DFT results

With PBEsol, we obtain for Hf6BSnSi [P-6, #174] a volume of 18.4 Å3/atom.
Calculations on InGa2P3 [P3m1] with WC yield a direction-averaged hole mass mh (harmonic mean) of 0.191 m_e.
Calculations on HfZr3O8 [Pmm2, #25] (biaxially strained by +1% in the (100) plane) with PET-OMat-S (machine-learned potential) yield an energy difference ΔE with respect to the unstrained lattice of 1.808 meV per atom and a ⟨σ∥⟩ (tension positive) of 2.453 GPa.
With PBEsol, we obtain for lead zirconium oxide (PbZrO3) [P4mm, #99] (biaxially strained by +1.5% in the (001) plane) a unit-cell parameter a of 4.175 Å, a c of 4.193 Å, a calculated density of 7.870 g/cm^3, a mean nearest-neighbour distance of 2.146 Å, a distance from zirconium to the closest atom in its first coordination shell of 1.976 Å and a longest Zr–X distance (X = first-shell neighbor) of 2.217 Å. Experiment gives unstrained PbZrO3 (Pbam) a density of 8.3 g/cm³.
With PET-OMat-S (machine-learned potential), we obtain for CuSnSb2 [R3m, #160] (remark: without LO-TO splitting) a highest Γ-point phonon frequency of 189 cm^-1.
With SevenNet-l3i5+D3(BJ) (machine-learned potential), we obtain for Ga4TeSe2S [P3m1, #156] a formation energy from the elements of -0.51 eV atom⁻¹.
Calculations on W2SSe3 [C2/m] (+3% biaxial strain in the (100) plane, other dimensions held) with PBE+D3(BJ) yield an energy difference ΔE with respect to the unstrained lattice of 24.98 meV per atom and a ⟨σ∥⟩ (tension positive) of 6.732 GPa.
Calculations on SrGeCl4 [P4/nmm, #129] with optB88-vdW yield a theoretical min. direct gap of 3.305 eV.